Compound; Space group; Theory; Energy of formation [eV/atom]
K2NaCl3; I4/mmm; DFT (r2SCAN); -2.16